Computed values

Q: What does DFT-PBEsol give for tetragonal AuRu2Y3 (space group P4/mmm, No. 123)?
A: The density of states within about 0.2 eV of the Fermi level is 0.466 states/eV per atom, the shear modulus (Hill average) is 42.90 GPa, the Young's modulus (Hill average) is 114.1 GPa, the elastic constant C11 is 197.7 GPa, the elastic constant C12 is 53.43 GPa and the elastic constant C13 is 89.30 GPa.

Q: What does DFT-r2SCAN give for trigonal Bi2CaO6 (space group P-31m, No. 162) (ε_biax = +0.5% in the (0001) plane)?
A: The lowest optical phonon at the zone centre (negative if imaginary) is 74.63 cm⁻¹.

Q: What does DFT (LDA) give for Hf2ZrTe3S2Se (space group Cm) (remark: doubtful: it includes the strain energy of another functional's geometry)?
A: The formation energy is -1.18 eV/atom.

Task: estimate the DFT-HSE06 result for kotulskite (PdTe) (space group P63/mmc) (-2.25% uniaxial strain along [0001], other dimensions held).
Answer: density of states within about 0.2 eV of the Fermi level 0.381 states/eV per atom, mean Fermi velocity 6.986 10⁵ m/s, energy relative to the unstrained cell 5.713 meV/atom and uniaxial stress, positive in tension -3.988 GPa

Q: What does DFT-r2SCAN give for rhombohedral Ga2In3P2Sb3 (space group R3m, No. 160) (uniaxial strain ε = -0.5% along [0001])?
A: The mean transverse strain is 0.118 %.

Q: What does SCAN+rVV10 give for monoclinic Os2Ca2Si2C (space group C2/m, No. 12)?
A: The density of states within about 0.4 eV of the Fermi level is 0.338 states/eV per atom.

Q: What does BEEF-vdW give for tetragonal Pd2Ta3 (space group I4/mmm, No. 139)?
A: The density of states within about 0.2 eV of the Fermi level is 0.710 states/eV per atom.

Task: estimate the SevenNet-0 (machine-learned potential) result for orthorhombic K4SiGeAs4 (space group I222, No. 23).
Answer: volume 30.9 Å³/atom

Task: estimate the DFT-PBEsol result for triclinic V2Li2SeS5 (space group P1, No. 1) (remark: doubtful: it relaxed to a cell whose proportions differ from the given one's by over 8%).
Answer: static dielectric constant 10.8

Q: What does DFT-HSE06 give for triclinic Zn4Mg2Se3S2Te (space group P1, No. 1)?
A: The bulk modulus is 58 GPa.

Task: estimate the DFT-PBEsol result for hexagonal Ni2Lu2GeSi (space group P-6m2, No. 187).
Answer: resistivity times mean free path, ρλ (in the basal plane) 15.99 10⁻¹⁶ Ω m², resistivity times mean free path, ρλ (along c) 6.575 10⁻¹⁶ Ω m², Poisson's ratio (Hill average) 0.272, longitudinal speed of sound in a polycrystal 4.611 km/s, transverse speed of sound in a polycrystal 2.581 km/s and elastic Debye temperature 337.4 K

Task: estimate the DFT-r2SCAN result for tetragonal HfYAs (space group P4/nmm, No. 129).
Answer: density 8.622 g/cm³, mean distance to the nearest neighbour 2.922 Å, lattice constant a 4.097 Å, lattice constant c 7.857 Å and mean distance from the Hf site to its 8 nearest neighbours 2.892 Å